the fcc Cu Σ5(310)[001] symmetric tilt grain boundary with substitutional W (one W atom per 0.20 nm² of boundary, pulled along its normal at 0 K with the lateral lattice held, 40-site bicrystal 3.6 Å across at its narrowest with boundaries 12 Å apart, strain counted from the clean bicrystal's length) was studied in r²SCAN, where its distance between the Cu-Cu neighbours that the load stretches most (at 0% strain) equals 2.57 Å and its radius of the largest void, to the nearest nucleus (at 0% strain) equals 2.0 Å.

Within transition-state theory with Eckart tunneling on ωB97M-V//ωB97X-D3(BJ), the insertion reaction SiBr4 + GeH2 → GeH2BrSiBr3 in the gas phase (remark: this method missed its lab check on rates; overstated, as the saddle lies below the reactants; may be far slower at low pressure) is found to have a log10 of the rate constant in cm³ molecule⁻¹ s⁻¹ (100 °C, high-pressure limit) of -14.4, a log10 of the rate constant in cm³ molecule⁻¹ s⁻¹ (200 °C, high-pressure limit) of -14.3, a log10 of the rate constant in cm³ molecule⁻¹ s⁻¹ (300 °C, high-pressure limit) of -14.1 and a log10 of the rate constant in cm³ molecule⁻¹ s⁻¹ (400 °C, high-pressure limit) of -14.0.

Within binary-encounter-Bethe (BEB) theory on Hartree-Fock orbitals with an ωB97M-V threshold, gaseous AsCl2 (name: arsenic dichloride) (remark: this method missed its lab check) is found to have a peak total electron-impact ionization cross section of 9.83 Å².

An In atom (bonded to 6 O; 3.97 Å from the defect) at an O vacancy (charge +2; the missing O was bonded to 2 In and 2 Ga; nearest metals In at 2.1 Å, Ga at 2.2 Å, In at 2.2 Å, Ga at 2.5 Å and Ga at 3.7 Å) in amorphous indium gallium oxide with an atomic In:Ga ratio of 2:1 was studied in LAK on r2SCAN geometries (remark: such values missed their lab check, which had only other elements; a learned potential made the glass), where its quadrupole coupling C_Q of ¹¹⁵In equals -153 MHz.

an adlayer of NH on Al-terminated Ni2Al3(10-11) (1.21 nm² cell) was studied in rev-vdW-DF2 (remark: not checked against measurements; the surface itself rearranges), where its mean formation energy per adsorbate (6.6 per nm², against NH3(g) and H2(g)) equals -1.15 eV, its mean formation energy per adsorbate (8.3 per nm², against NH3(g) and H2(g)) equals -1.06 eV, its mean formation energy per adsorbate (10.8 per nm², against NH3(g) and H2(g)) equals -1.01 eV, its mean formation energy per adsorbate (12.4 per nm², against NH3(g) and H2(g)) equals -0.89 eV and its mean formation energy per adsorbate (13.2 per nm², against NH3(g) and H2(g)) equals -0.76 eV.

Dissolved Pd in IrSi (space group Pnma) (rich limits set by the pure elements or spontaneous vacancies, ignoring other compounds) was studied in r²SCAN (remark: not checked against measurements), where its equilibrium activation energy of diffusion as an interstitial, from its most stable site (Ir-rich) equals 3.39 eV and its equilibrium activation energy of diffusion as an interstitial, from its most stable site (Si-rich) equals 4.86 eV.

Intact adsorbed RuCpEt(CO)2 on clean (100)-oriented TiN surface (coverage 0.86 per nm²) was studied in r2SCAN on r2SCAN+rVV10 geometries, where its work function with the adsorbate equals 2.95 eV.

Within r2SCAN+rVV10, an O vacancy in the near-interface region of amorphous SiO2 on a single MoS2 layer (2.5 Å into the amorphous SiO2 from interface 1, total charge 0, reaction: Si-Si + HCl → Si-Cl + H-Si) (remark: one path at one site in one model; not checked against measurements) is found to have a forward barrier of 0.83 eV, a reverse barrier of 2.91 eV and a reaction energy (final less initial state) of -2.08 eV.

Within rev-vdW-DF2, the band of the symmetric Mo-C stretch of CH3 bonded to three Mo (one mode per cell) at the reacting site before the step Me* + H* → CH4 (earlier: CH4 dissociates at a bond to H) on pristine Mo(110) (1.1 nm² cell) (remark: not checked against measurements) is found to have an infrared intensity (per cell, field normal to the surface) of 0.1 km/mol.

the gas-phase reaction of WOF4 with CH3C(O)OH giving WO(CH3C(O)O)F3 and HF was studied in collision-limit rate theory on PW6B95-D3(BJ)//ωB97X-D3(BJ) (remark: the same calculation in ωB97M-V missed its lab check on rates; no saddle was found, and the real rate may be far lower; a second search found a slower path, over a saddle), where its log10 of an upper bound on the rate constant in cm³ molecule⁻¹ s⁻¹ (100 °C, high-pressure limit) equals -11.1, its log10 of an upper bound on the rate constant in cm³ molecule⁻¹ s⁻¹ (200 °C, high-pressure limit) equals -11.0, its log10 of an upper bound on the rate constant in cm³ molecule⁻¹ s⁻¹ (300 °C, high-pressure limit) equals -10.9 and its log10 of an upper bound on the rate constant in cm³ molecule⁻¹ s⁻¹ (400 °C, high-pressure limit) equals -10.8.

Within LAK on r2SCAN geometries, a Ga atom (neighbours O at 1.80, 1.81, 1.82 and 1.84 Å; nearest metal Zn at 3.01 Å; 3.75 Å from the defect) at an O vacancy (charge +2; the missing O was bonded to 1 In and 2 Ga; nearest metals In at 2.2 Å, Ga at 2.4 Å, Ga at 3.2 Å, In at 3.7 Å and Ga at 3.8 Å) in non-crystalline In–Ga–Zn oxide with [In]:[Ga]:[Zn] = 3:2:1 (remark: such values missed their lab check; a learned potential made the glass) is found to have a quadrupole coupling C_Q of ⁷¹Ga of -10.3 MHz and a field-gradient asymmetry η of 0.74.

Within HSE, Cl on C's site next to vanadium (V, which isn't a vacancy) on Si's site in 4H-SiC (space group P63mc) (4H polytype, charge +2, spin 1, on the quasi-cubic site of C and the quasi-cubic site of Si, about C3v symmetry, nucleus: C with 4 Si at 1.93 to 1.96 Å and 1 V at 2.41 Å, 2.41 Å from the atom with the most spin) is found to have an isotropic ¹³C hyperfine coupling a of -3.48 MHz, an axial ¹³C hyperfine coupling b (A∥ = a + 2b) of 0.16 MHz, a net spin on the atom (in its Voronoi cell) of 0.020 electrons, a net s spin on the atom (in its PAW sphere) of -0.001 electrons and a net p spin on the atom (in its PAW sphere) of 0.006 electrons.